Zn₃Zr₅ [No. 229] by r²SCAN -> heat of formation -0.15 eV per atom
CoGa₈Ni(112) surface [No. 123], without spin polarization by r²SCAN -> WF 4.14 eV
Pt₂Sc₂SnTe [No. 122] by Meep, on r2SCAN with the gap of HSE06 -> wire-grid polarizer extinction ratio at 365 nm 34.8 dB, WGP transmittance at 365 nm 64 %
Ga₂InS₃ [No. 58] by r2SCAN+rVV10 -> mean atomic volume 22.8 A^3/atom